Crystal  Space group  Case  Theory  Remark  Result
monoclinic HfO2  -  vacancy–hydrogen defect pair (V_{Hf}–H_{i}), total spin moment of 0 μB in the +1 charge state and 1 μB in the 0 charge state, with a metastable structure in the +1 charge state  DD-r²SCAN  may be a broken-symmetry spin state; such values missed their lab check  vertical emission energy for radiative capture of an electron by the defect in charge state +1 4.66 eV
Ce-doped SrHfO3 perovskite (1 Ce replacing Hf per 8 f.u.)  -  unstressed P-1 cell, pseudocubic setting a ≤ b ≤ c, monodomain, constant strain, 0 K  DFT (PBEsol)  the same calculation in r2SCAN+rVV10 missed its lab check  static relative permittivity ε_r (lowest principal value) 28.3; principal static dielectric constant ε_2 (ε_1 ≤ ε_2 ≤ ε_3) 29.3; static dielectric constant κ along the highest-permittivity principal axis 36.8
neutral hydrolysis of the Ge–N bond of GeF3-NHGe(OH)3 (a model cluster for the oxidized germanium nitride surface) in water  -  associative pathway in pure water, 3 extra explicit H2O  LC-ωPBE-D3(BJ)/SMD//B3LYP-D4  this method missed its lab check; no saddle was found, so a constrained structure stands in for it  ΔG‡(TS1) vs. separated reactants (Ge–O formation, 25 °C) 18.0 kJ mol⁻¹
4H-SiC  P63mc  S on C's site next to a vacancy of C, 4H polytype, charge 0, on the C site with 4 Si at 1.88 to 1.90 Å, atom: C with 4 Si at 1.86 to 2.20 Å, 3.0 Å from the defect  HSE06 ΔSCF on r²SCAN geometries  such values missed their lab check  C 1s binding energy shift with respect to the corresponding site in the pristine bulk -0.50 eV; ΔE_B(C 1s) relative to the perfect-crystal C site average -0.47 eV
reaction Rh(MeCp)(chd)* → Rh(MeCp)* + chd* on Rh(211) precovered with 1.7 (MeCp) per nm²  -  1.78 nm² cell, chd: 1,3-cyclohexadiene  RPBE//rev-vdW-DF2  an adsorbed state may be short-lived; the layer has a lower arrangement that the search missed; DFT didn't follow the whole path; the reactant is unbound in this method, so this means little  barrier height from the adsorbed reactant to the transition state 2.25 eV
θ-Al2O3  -  interstitial gallium (Ga_{i}), in the lowest-energy configuration along its migration path  DFT (PBEsol)  a rival form or path lies close; not checked against measurements  lowest principal value of the defect elastic dipole, q = +3, Fermi energy at the valence-band maximum (expansion positive) 8.0 eV; middle eigenvalue of the elastic dipole tensor, charge state +3, E_F at the valence band maximum (positive for lattice expansion) 19.1 eV; maximum eigenvalue of the elastic dipole tensor P_ij for q = +3 and E_F = E_VBM (positive = expansive) 24.4 eV
α-cristobalite SiO2(101) with a single-silanol surface concentration of 4.9 × 10¹⁴ cm⁻²  -  reaction O-SiH2(NHtBu)* + HCOOH → O-SiH2(O2CH)* + tBuNH2 (co-reactant's ligand exchange; following O-H* + SiH2(NHtBu)2 → O-SiH2(NHtBu)* + tBuNH2; the grafted Si is bonded to one O of the surface), 1.63 nm² surface cell  r²SCAN+rVV10  -  outward dipole moment change Δμ per cell after the reaction step, relative to the surface before it, excluding any gas-phase product 0.05 e Å
gaseous SnMeF3  -  name: trifluoro(methyl)tin  binary-encounter-Bethe (BEB) theory on Hartree-Fock orbitals with an ωB97M-V threshold  this method missed its lab check  maximum total ionisation cross section by electron impact 8.06 Å²
the reaction RuH2(PF3)4* → RuH(PF3)4* + H* on Al-terminated RuAl(100) precovered with 2.5 CH3 per nm²  -  1.61 nm² cell  RPBE//rev-vdW-DF2  any barrier to entering the layer is left out; only an estimate, as no saddle converged  transition-state level on the energy profile, with the gas-phase reactant as zero 0.95 eV
2H-WSe2  -  molybdenum–hydrogen defect pair (Mo_{W}–H_{i}), 2H polytype, at the measured lattice, charge +1, Cs symmetry, local vibrational mode: the 2nd highest of 3 found about its light atoms  HSE06 hybrid DFT  -  harmonic frequency ω 1369 cm⁻¹
cleavage by H3PO4 jointly with H3O⁺ in water of the Si-O bond linking Si(CH3)3 and OSi(OH)3 in a cluster model of a silylated oxide or low-k film  -  direct reaction with 1 M pre-associated etchant without forming an adduct, 3 extra explicit solvent waters  ωB97M-V/SMD//B3LYP-D4  this method missed its lab check  gas-phase electronic component of the free-energy barrier at 25 °C -14.4 kJ mol⁻¹; continuum solvation contribution to ΔG‡ at 25 °C 37.4 kJ mol⁻¹; zero-point vibrational energy (ZPVE) contribution to the Gibbs energy of activation at 25 °C 16.2 kJ mol⁻¹; thermal enthalpy contribution to the Gibbs free energy of activation at 25 °C -1.8 kJ mol⁻¹
GaN  -  boron–scandium defect pair (B_{Ga}–Sc_{Ga}), charge 0, atom: Sc with 4 N at 2.05 to 2.10 Å, part of the defect  HSE06 ΔSCF on r²SCAN geometries  such values missed their lab check, which had only other elements  Sc 2p core-level binding energy shift relative to substitutional Sc on the Ga site in charge state 0 0.12 eV
fluorine incorporated in place of oxygen in an amorphous In-Zn-O network (In-to-Zn ratio of 2 to 1)  -  substituting an O whose pristine bonds were Zn 1.87 Å, In 2.04 Å, Zn 2.05 Å  HSE06 (relaxed in HSE06)  a learned potential made the glass; not checked against measurements; one site in one model; a lower form exists  Fermi level, counted upwards from the conduction band minimum, at which the ion takes two electrons and parts into a neutral O vacancy and a distant ion (charge +1) 0.71 eV
perovskite BaZrO3:Mg,W (1 Mg_Zr + 1 W_Zr per 8 f.u.)  -  lowest-energy arrangement found, stress-free, space group C2/m, pseudocubic axes with a ≤ b ≤ c, single domain at 0 K, clamped strain  DFT-LDA  the same calculation in r2SCAN+rVV10 missed its lab check  mean static relative permittivity 64.6; ε_s along a 74.3; b-axis static dielectric constant 74.3; static ε_r along c 45.2
single N atom on free-standing graphene with a divacancy whose 4 edge carbons are substituted by O  -  -  RPBE-D3(0) on r²SCAN+rVV10 geometries  barely checked against measurements  energy required to remove the atom from its most stable site to the free-atom state 2.38 eV; deepest-site energy with respect to half a N2 molecule 2.65 eV; ΔE vs a pristine-sheet adatom (deepest site) -1.73 eV
gas-phase dissociative ionization e⁻ + CoCp(C2Me2) → Co(C2Me2)⁺ + Cp + 2 e⁻  -  C2Me2: 2-butyne  B2GP-PLYP-D3(BJ)//ωB97X-D3(BJ)  not checked against measurements; a ground state's spin is unsure; spin-contaminated  thermodynamic energy threshold E_thr at 0 K 9.41 eV
Al(CH2CHCH2)(C2H5)2 adsorbed on Al-terminated Ni2Al3(10-11)  -  -  RPBE//rev-vdW-DF2  the same calculation in rev-vdW-DF2 missed its lab check  chemisorption or physisorption energy (negative if bound) -0.99 eV; ΔE_f (vs. Al(s), CH4(g), H2(g)) 5.95 eV
gaseous SiH3(OEt)  -  name: ethoxysilane  G0W0@ωB97X-D3(BJ)//ωB97X-D3(BJ)  -  binding energy of occupied level 1 counted down from the HOMO, degenerate levels counted once 10.9 eV; binding energy of occupied level 2 counted down from the HOMO, degenerate levels counted once 11.6 eV; binding energy of occupied level 3 counted down from the HOMO, degenerate levels counted once 12.7 eV; binding energy of occupied level 4 counted down from the HOMO, degenerate levels counted once 12.7 eV; binding energy of occupied level 5 counted down from the HOMO, degenerate levels counted once 13.9 eV; binding energy of occupied level 6 counted down from the HOMO, degenerate levels counted once 14.9 eV
the reaction SiIOCH3* → CH3O* + SiI* on Si-terminated ZrSi2(021) (axes c < a < b)  -  -  RPBE//rev-vdW-DF2  not checked against measurements  reaction energy relative to isolated adsorbed species, without coadsorbate interactions -0.71 eV
the reaction Ni(PF3)4* → Ni(PF3)3* + PF3* on Ni/Si-terminated NiSi(111) precovered with 2.6 Si per nm²  -  1.54 nm² cell  RPBE//rev-vdW-DF2  the clean surface was searched harder than the layer; it binds differently on the clean surface  transition-state energy relative to that on the clean surface, both referenced to the gas phase -0.19 eV
gas-phase ion-pair formation e⁻ + Htriaz → triaz⁺ + H⁻ + e⁻  -  parent molecule: 1,3-diisopropyltriazene, triaz: the neutral radical of the 1,3-diisopropyltriazenido ligand  CCSD(T)//ωB97X-D3(BJ)  not checked against measurements  thermodynamic energy threshold E_thr at 0 K 9.67 eV
an extra Mo atom in amorphous Na2Si2O5  -  charge 0, mean over cells' lowest sites  r²SCAN+rVV10 on r²SCAN geometries  not checked against measurements; a learned potential made the glass  incorporation energy with respect to bulk Mo 3.58 eV; solution energy relative to a free Mo atom -2.41 eV
hydroxylated monoclinic ZrO2(-111), with 4.5 bridging OH per nm²  -  N atom (bonded to 2 C and Zr, and to Zr of the surface; one of 2 alike) of intact adsorbed Zr(NMe2)4, coverage 0.75 per nm²  r²SCAN ΔSCF on r²SCAN+rVV10 geometries  not checked against measurements; a bond of the surface opens  N 1s core-level shift relative to N bonded to 2 C and Zr in gas-phase Zr(NMe2)4 -0.45 eV; initial-state component of the N 1s chemical shift with respect to nitrogen bonded to 2 C and one Zr in gaseous tetrakis(dimethylamino)zirconium 0.66 eV; relaxation contribution to the N 1s BE shift relative to N bonded to 2 C and Zr in the free Zr(NMe2)4 molecule -1.11 eV
zinc blende AlN with Be on 8.33% of the cation sites and Si on 8.33% of the cation sites  -  stress-free, one quasi-random Al40Be4Si4N48 cell  HSE06 on r²SCAN+rVV10 geometries  not checked against measurements  energy relative to the wurtzite-type (B4) structure 22.3 meV per formula unit